Calculated properties

wurtzite ZnS doped with 41.7% Mg on the cation sites (single-domain, fully relaxed Zn₂₈Mg₂₀S₄₈ supercell, one special quasi-random structure) was studied in HSE06 (remark: not checked against measurements), where its piezoelectric constant d33 equals 5.0 pm/V, its piezoelectric constant d31 equals -2.6 pm/V, its piezoelectric constant d15 equals -6.1 pm/V and its piezoelectric constant d33,f of a clamped film (along c) equals 3.09 pm/V. Within HSE06, Pt incorporated on the Ta sublattice in B-tantalum pentoxide (chemical potentials referenced to the elemental phases) (remark: an unsure finite-size correction; a hybrid suits this metal reservoir poorly; not checked against measurements) is found to have a formation energy with Fermi level at valence band top (charge -5) of 28.17 eV. Within DD-RSH-CAM, interstitial Si in rhombohedral perovskite lanthanum aluminate (remark: a further charge may be stable; a lower state may be missing; this method missed its lab check) is found to have a highest stable charge of 4 e and a lowest stable charge of 0.00 e. A complex of Zr incorporated on the Hf sublattice and a native O interstitial in m-hafnium oxide (charge +1, spin 1/2, about C1 symmetry, nucleus: Hf with 7 O at 2.05 to 2.26 Å, 3.22 Å from the atom with the most spin) was studied in PBEsol on HSE06 geometries (remark: this charge is never the stable one), where its net spin on the atom (in its Voronoi cell) equals 0.001 electrons.